Simulation summary

At the HSE06 level, KNaIn2Te4 (I422) shows a theoretical Eg of 1.59 eV.

According to r²SCAN, Hf2WO6 (#65) (remark: the magnetic order is undecided) has a magnetic moment of 0.11 μ_B/atom.

At the r2SCAN+U+rVV10 level, KMnO2 (#8) shows a D_calc of 4.07 g cm⁻³ and an energy relative to the most stable decomposition products of 34 meV per atom.

According to r²SCAN, NaCaLuF6 (#143) has a D_calc of 5.50 g cm⁻³, an energy relative to the most stable decomposition products of -6 meV per atom and a cohesive energy Ec of 5.47 eV atom⁻¹.

At the PBE level, LaPt2 (#65) shows a shear modulus of 14.5 GPa and an elastic modulus (E) of 41 GPa.

At the PBE level, HgMnF6 (#148) shows a theoretical minimum vertical gap between the valence and conduction bands of 1.81 eV.

According to r2SCAN+U, Ac2NiMnO6 (P4/mmm) has a D_calc of 9.07 g cm⁻³, an energy relative to the most stable decomposition products of 31 meV per atom and a density of states at the Fermi level of 0.08 per eV per atom.

According to r²SCAN, PdPtAu2 (#166) has a mean atomic volume of 16.2 Å³/atom.

At the r2SCAN+U level, KMn2O4 (P-1) shows a D_calc of 3.74 g cm⁻³.

At the r2SCAN+rVV10 level, Pb2AlAsO6 (#146) shows a B0 of 46 GPa.

At the r²SCAN level, La2HgO4 (#12) shows a D_calc of 7.27 g cm⁻³, an energy relative to the most stable decomposition products of -76 meV per atom and a cohesive energy Ec of 5.63 eV atom⁻¹.

According to r2SCAN+U+rVV10, Mn2ZrW2I14 (#5) has a largest atom-resolved magnetic moment of 4.53 μ_B, a magnetization of 0.00 T and an energy of the lowest non-ferromagnetic order relative to the ferromagnetic state of -95.7 meV per magnetic atom.

At the LDA level, KCdSn (P63/mmc) shows a magnetic moment of 0.00 μ_B/atom.

At the PBEsol+DMFT at 600 K, paramagnetic level, cubic cobalt(II) oxide (#225) (double counting: following, kelvin: 600) shows a PM-phase electronic gap within DMFT of 3.2 eV, a max. long-lived local moment mz (DMFT, PM phase) of 2.9 μ_B and a largest instantaneous local magnetic moment along one axis from DMFT of 2.89 μ_B.

According to r2SCAN+U, CrTiO3 (Pnma) has a mean atomic volume of 9.8 Å³/atom.

At the r²SCAN level, Cs2KRuF6 (#225) shows a B0 of 40 GPa.

At the r2SCAN+D4 level, SbCCl9 (#146) shows a D_calc of 2.31 g cm⁻³ and an energy relative to the most stable decomposition products of 33 meV per atom.

At the r2SCAN+rVV10 level, Cs2Mn4SnTe3 (#38) shows a mean atomic volume of 31.5 Å³/atom.

According to r²SCAN, ordered K0.5Na0.5TiO2 (#166) has a theoretical Eg of 0.00 eV.

At the r²SCAN level, GdIr2Be2 (#139) shows a mean atomic volume of 15.3 Å³/atom.

According to r²SCAN, Ba2TaMoO6 (P4/mmm) has a theoretical Eg of 0.00 eV.

According to r2SCAN+rVV10, Cs2AgAuBr6 (#139) has a D_calc of 5.31 g cm⁻³, an energy relative to the most stable decomposition products of -11 meV per atom and a cohesive energy Ec of 2.82 eV atom⁻¹.

According to r²SCAN, LiZn2InSe4 (#111) has a D_calc of 4.88 g cm⁻³, an energy relative to the most stable decomposition products of 10 meV per atom and a cohesive energy Ec of 3.07 eV atom⁻¹.

According to r²SCAN, ZnSb2Te4 (#227) has a magnetic moment of 0.00 μ_B/atom.